Calculated properties

When Ca15YBiSi7O32 in Pm is calculated with a learned potential, on a structure that the potential relaxed and DFT didn't, the MLFF formation energy E_form of the MLFF-optimised structure without DFT re-optimisation is -3.331 eV atom⁻¹ and the ML-potential decomposition energy (negative if stable, structure relaxed by the potential and not by DFT) is 42 meV per atom.